Calculations on the gas-phase dissociation Ni(CO)2(py)⁻ → Ni(CO)2⁻ + pyridine (py: pyridine) with ωB97M-V//ωB97X-D3(BJ) (remark: not checked against measurements; the double hybrid and the other functionals disagree) yield a 0 K dissociation energy of 1.06 eV. Calculations on rock-salt MgO with 2 Be for Mg in 16 formula units (one quasi-random cell, (001) film clamped to the lattice of NbN, space group P1) with LDA (remark: not checked against measurements) yield an energy of the strained cell relative to the stress-free cell of 71.5 meV per formula unit, an average in-plane stress σ_avg (> 0 for tension) of 10.3 GPa and an epitaxial strain (biaxial, positive if tensile) of 5.32 %.